First-principles data

Task: estimate the r2SCAN+rVV10 on r2SCAN geometries result for an extra Zn atom in organosilicate glass (SiCOH) with one methyl group to each Si (charge q = 0, average of all cells) (remark: not checked against measurements; the glass is a bond-switching model; a lower path may be missing).
Answer: E_m for migration 10 Å away from the lowest-energy site 1.28 eV

Q: What does scalar-relativistic MP2 give for an isolated pair of neutral Be and V atoms (lowest electronic state found, relative to the separate atoms) (remark: not checked against measurements; less sure, as one determinant describes the pair poorly)?
A: The pair potential V(r) at r = 1.2 Å is 8.731 eV.

Task: estimate the r2SCAN result for wurtzite GaN with Gd on 8.33% of the cation sites ((0001) film at -1% biaxial strain, one quasi-random Ga44Gd4N48 cell) (remark: the same calculation in r2SCAN+rVV10 missed its lab check).
Answer: ion-clamped dielectric constant perpendicular to c 5.58 and optical dielectric constant along the c-axis 5.79

Task: estimate the transition-state theory on r2SCAN+rVV10 result for the reaction Hf(NMe2)4 → Hf(NMe2)3* + NMe2* (Hf(NMe2)4 = tetrakis(dimethylamido)hafnium) at a full inhibitor layer of diethyl sulfide (bound by Et2S → C2H5S* + C2H5*; 2.7 per nm²) on clean W(110) (lateral cell area 1.48 nm², under 10 Pa of gas) (remark: not checked against measurements; the inhibitors move aside, over an unknown barrier; with estimated vibrations).
Answer: log10 of the prefactor of the reaction from the adsorbed state in s⁻¹ at 250 °C 8.2 and log10 of the forward rate constant from the adsorbed state (s⁻¹) at 250 °C -15.1

Q: What does HSE06-D3(BJ)//r2SCAN+rVV10 give for the reaction H* + H* → H2(g) (recombinative desorption) at two neighbouring top atoms (Al-H and Ga-H) on GaN (0001) face covered with adsorbed hydrogen (θ_H = 0.75 ML, cell area 1.05 nm²) (remark: r2SCAN+rVV10 missed its lab check on barriers)?
A: The activation energy is 2.09 eV, the reverse activation energy from the adsorbed products is 0.01 eV and the overall barrier height, largest energy difference between any state and a later, higher one, counting desorption is 2.44 eV.

Q: What does HSE06 give for iron at an interstitial site in 4H-SiC (lowest-energy configuration for each charge state) (remark: not checked against measurements)?
A: The ΔE^f (q = +2, E_F = E_v, hydrostatic, ΔV/V_0 = -1.5%) is 111 meV, the ΔE^f (q = +2, E_F = E_v, hydrostatic, ΔV/V_0 = +1.5%) is -105 meV, the E_form(ε_biax = -2%) − E_form(ε_biax = 0), (001) plane, q = +2, E_F = E_V is 534 meV, the E_form(ε_biax = +2%) − E_form(ε_biax = 0), (001) plane, q = +2, E_F = E_V is -140 meV, the strain-induced shift in formation energy for charge state q = +2 with E_F at the valence band maximum, uniaxial stress along [100], ε = -1% is 205 meV and the strain-induced shift in formation energy for charge state q = +2 with E_F at the valence band maximum, uniaxial stress along [100], ε = +1% is 5 meV.

Q: What does r2SCAN give for Sn on Ga's site next to a vacancy of N in wurtzite GaN [P63mc] (net spin 0 μB at charge +2 and 1 μB at charge +1) (remark: such values missed their lab check)?
A: The Franck–Condon relaxation energy in charge state +2 after a vertical transition from charge state +1 is 0.69 eV, the Huang–Rhys factor in charge state +2, starting from the geometry of charge state +1 is 26, the ħΩ (charge +2, +2/+1 configuration coordinate) is 23 meV, the ħΩ (charge +1, +2/+1 configuration coordinate) is 23 meV and the full width at half maximum of the emission band at 0 K for hole capture at charge +1 is 0.38 eV.

Q: What does HSE06 on r2SCAN geometries give for a Ga atom (with a share of the trapped electrons; neighbours O at 1.80, 1.88 and 1.91 Å; nearest metal In at 2.87 Å; 1.67 Å from the defect) at an O vacancy (charge 0; the missing O was bonded to 2 In, 1 Ga and 1 Zn; nearest metals Ga at 1.7 Å, In at 2.1 Å, In at 2.4 Å, Zn at 2.7 Å and Zn at 2.9 Å) in amorphous oxide with a metal composition of In:Ga:Zn = 2:1:3 (remark: such values missed their lab check; a learned potential made the glass; it may ionize in a larger cell)?
A: The NQCC C_Q for Ga-71 is -14.8 MHz and the electric field gradient asymmetry parameter is 0.34.

Task: estimate the transition-state theory on ωB97M-V//r2SCAN+rVV10 result for bis(2,4-dimethylpentadienyl)ruthenium adsorbed on a full inhibitor layer of acetic acid (bound by AcOH + OH* → C2H3O2* + H2O; 3.4 per nm²) on amorphous SiO2 with 4.1 OH per nm² (1.45 nm² cell) (remark: not checked against measurements; one patch of a glass that a learned potential made; the slab has a lower form; with estimated vibrations).
Answer: activation energy for molecular desorption from the Arrhenius equation at 250 °C 0.76 eV, log10 of the rate constant for non-dissociative desorption in s⁻¹ at 150 °C 9.9, log10 of the rate constant for non-dissociative desorption in s⁻¹ at 250 °C 11.7 and log10 of the rate constant for non-dissociative desorption in s⁻¹ at 350 °C 12.8

Task: estimate the r2SCAN+rVV10//rev-vdW-DF2 result for the sublimation of 1/4 Ir4F20(s) to IrF5(g) (molecular crystal, space group P21/c, Z = 2 in the primitive cell, hypothetical structure based on the Rh analogue) (remark: the same calculation in rev-vdW-DF2 missed its lab check on differences between like compounds).
Answer: energy of sublimation in the static-lattice approximation 195.3 kJ/mol and Δ_subH at 298 K 189.9 kJ/mol

Q: What does harmonic transition-state theory on RPBE//rev-vdW-DF2 give for SiHOCH3* → SiOCH3* + H* on the Si-terminated TaSi2(10-12) surface?
A: The log10 k_b (s⁻¹ per site, unit coverages) at 300 °C is 11.1.

Q: What does HSE06 (relaxed in HSE06) give for the F_O defect in a-Ga-Zn-O (Ga/Zn = 1/1) (O site, d(O–Ga) = 1.83, 1.88 Å and d(O–Zn) = 1.99 Å in the pristine structure, E_F = E_CBM, chemical potentials from ½F2 and ½O2) (remark: a learned potential made the glass; not checked against measurements; one site in one model)?
A: The energy required to form the defect in charge state +1 is 0.35 eV.